At the r2SCAN+rVV10 level, CuScSnTe3 [C2/m] shows a modulus of the scandium nuclear quadrupole coupling e²Qq/h of 4.84 MHz, a frequency of the uppermost Sc NQR line of 1.04 MHz, an EFG tensor eigenvalue V_zz for Sn of 7.30 ×10²¹ V/m² and an EFG asymmetry parameter η at the Sn site of 0.51. At the DFT (r2SCAN) level, Cu3Ag [P4/mmm] shows a shear modulus G of 38.9 GPa, a Young's modulus of 107 GPa, a Poisson coefficient of 0.37, a density of 9.58 g/cm3, a bulk modulus B of 141 GPa and a universal elastic anisotropy (A_U) of 4.1.